Simulation summary

Q: What does rev-vdW-DF2 give for the reaction AlCpCl* → Al(Cp)* + Cl* on Al-terminated D023-ZrAl3(110) (remark: this method missed its lab check)?
A: The activation barrier from the adsorbed reactant is 0.16 eV.

Task: estimate the rev-vdW-DF2 result for H transfer from adsorbed CH3C(CH2)NCH2 to the Ni/Si-terminated NiSi(010) surface (unit cell with b < a < c) to give CH3C(CH2)NCH* and H* (remark: this method missed its lab check).
Answer: activation barrier from the adsorbed reactant 1.48 eV and energy of the transition state relative to the gas-phase reactant -1.99 eV

Task: estimate the r2SCAN+rVV10//rev-vdW-DF2 result for the decomposition step of surface-bound cyclic CH(O)CHCHCHCHCH to cyclic CCHCHCH(O)CHCH plus adsorbed H on Ir(100) (remark: the same calculation in rev-vdW-DF2 missed its lab check).
Answer: activation barrier from the adsorbed reactant 0.53 eV

Task: estimate the optB88-vdW//rev-vdW-DF2 result for the reaction Al(C2H5)2(hfac)* → Al(C2H5)2* + hfac* on Al/Cu-terminated θ-CuAl2(101) (hfac: hexafluoroacetylacetonate) (remark: the same calculation in rev-vdW-DF2 missed its lab check; the path may rise further; only an estimate, as no saddle converged).
Answer: activation barrier from the adsorbed reactant 0.99 eV and energy of the transition state relative to the gas-phase reactant -1.07 eV

Task: estimate the optB88-vdW//rev-vdW-DF2 result for the reaction Ru(cod)(CO)3* → Ru(CO)3* + cod* on Ru(0001) precovered with 7.5 O per nm² (1.59 nm² cell, cod: 1,5-cyclooctadiene) (remark: the same calculation in rev-vdW-DF2 missed its lab check on clean surfaces' barriers; a ligand is bound by another atom than usual; the barrier may be far too high, as the path may not begin at the reactant's lowest pose; only an estimate, as no saddle converged).
Answer: activation barrier from the adsorbed reactant 1.73 eV

Task: estimate the RPBE//rev-vdW-DF2 result for the SiH2I–I bond-breaking step SiH2I2* → SiH2I* + I* on Si-terminated t-MoSi2(112) with 2.4 (CH3)3CN nm⁻² preadsorbed (A = 1.65 nm²) (remark: the reactant is unbound in this method, so this means little).
Answer: activation barrier from the adsorbed reactant 1.50 eV

Q: What does rev-vdW-DF2 give for the reaction CHCHCHC* → CCHCHC* + H* on Al-terminated Ni2Al3(10-11) (remark: this method missed its lab check)?
A: The activation barrier from the adsorbed reactant is 1.67 eV.

Q: What does RPBE//rev-vdW-DF2 give for Rh(acac)(CO)2* → Rh(CO)2* + acac* on Rh(211) with 7.3 CO nm⁻² preadsorbed (1.78 nm² cell, acac: acetylacetonate) (remark: the reactant is unbound in this method, so this means little)?
A: The activation barrier from the adsorbed reactant is 0.26 eV.

Task: estimate the optB88-vdW//rev-vdW-DF2 result for the reaction Si(CH3)3(OCH(CH2N(CH3)2)(CH3))* → dmap* + Si(CH3)3* on Cu(111) (dmap: 1-dimethylamino-2-propoxide) (remark: the same calculation in rev-vdW-DF2 missed its lab check).
Answer: activation barrier from the adsorbed reactant 1.67 eV and energy of the transition state relative to the gas-phase reactant 0.52 eV

Q: What does RPBE//rev-vdW-DF2 give for the decomposition of surface-bound HCOOH to surface-bound COOH and H on Mo(110) with 4.5 coadsorbed N(CH3)2 per nm² (A = 1.12 nm²) (remark: the layer rearranges into a higher form than its reference, and a lower one may exist; the reactant is unbound in this method, so this means little)?
A: The activation barrier from the adsorbed reactant is 0.34 eV.

Q: What does optB88-vdW//rev-vdW-DF2 give for SiH3N(CH3)2(a) → N(CH3)2(a) + SiH3(a) on Si-terminated CoSi2(111) with 6.3 adsorbed CH2CHCH2 per nm² (A = 1.12 nm²) (remark: the same calculation in rev-vdW-DF2 missed its lab check on clean surfaces' barriers; the surface itself rearranges; the barrier may be too high, as the path starts above the reactants' lowest state; the layer rearranges into a higher form than its reference, and a lower one may exist; the search may have missed a lower arrangement of the layer; the barrier may be too low, as DFT didn't follow the whole path; a lower path may have been missed)?
A: The activation barrier from the adsorbed reactant is 6.96 eV.

Task: estimate the optB88-vdW//rev-vdW-DF2 result for SiHCl3* → SiHCl2* + Cl* on Ru/Si-terminated RuSi(110) (CsCl-type) with 14.4 Si per nm² already adsorbed (A = 0.97 nm²) (remark: the same calculation in rev-vdW-DF2 missed its lab check on clean surfaces' barriers; the surface itself rearranges).
Answer: activation barrier from the adsorbed reactant 0.73 eV, reverse activation barrier from the separately adsorbed products 1.41 eV and energy of the transition state relative to the gas-phase reactant 0.20 eV

Q: What does RPBE//rev-vdW-DF2 give for splitting of CH2CH* into CH2* + CH* on the mixed silicon/titanium-terminated Ti5Si3(0001) surface (remark: the program warned about an electronic state)?
A: The activation barrier from the adsorbed reactant is 1.02 eV.

Task: estimate the r2SCAN+rVV10//rev-vdW-DF2 result for the loss of SiCl from cyclo[C(CH3)(SiCl)CHCHCHCH](a) to give MeCp(a) + SiCl(a) on PtSi (Si-terminated (011) surface, cell edges b < a < c) (remark: the same calculation in rev-vdW-DF2 missed its lab check; the surface itself rearranges).
Answer: activation barrier from the adsorbed reactant 0.64 eV

Q: What does RPBE//rev-vdW-DF2 give for Al(N(CH3)2)2(acac)* → Al(N(CH3)2)(acac)* + N(CH3)2* on the Al/Ru-terminated RuAl(110) surface (acac: acetylacetonate) (remark: the reactant is unbound in this method, so this means little)?
A: The activation barrier from the adsorbed reactant is 0.88 eV.

Task: estimate the rev-vdW-DF2 result for the SiHCl2–Cl bond-breaking step SiHCl3* → SiHCl2* + Cl* on Si-terminated t-WSi2(112) with 4.8 CH3 nm⁻² preadsorbed (A = 1.24 nm²) (remark: this method missed its lab check on clean surfaces' barriers; the barrier may be too high, as the path starts above the reactants' lowest state; the layer rearranges into a higher form than its reference, and a lower one may exist).
Answer: activation barrier from the adsorbed reactant 1.66 eV, energy of the transition state relative to the gas-phase reactant 1.39 eV and energy of the transition state less that on the clean surface, both relative to the gas 1.27 eV